Simulation summary

[GGA-PBEsol] HfSnO4 in Cmmm, Sb-for-Sn substitution (Sb_Sn), doped at 1 in 4, biaxially strained by +3% in the (001) plane (tetragonal {001}): unit-cell parameter a = 6.977 angstrom, b-axis length = 7.029 angstrom, unit-cell parameter c = 3.159 angstrom, mean dopant-site bond length (CN = 6) = 2.132 angstrom, ΔV_atom/V_atom = 0.631 %
[SevenNet-l3i5 (machine-learned potential)] CoNiCuPd in Pmm2: bulk modulus K = 181 GPa
[WC] Li2AgSb in Cmcm, Bi substituting for Sb, 1 in 8: calculated energy of the lowest unoccupied state relative to the highest occupied state = 0.139 eV
[rSCAN] CrSiTeS2, nanosheet (remark: not the ground state): largest local spin magnetic moment μ_spin = 3.145 Bohr magnetons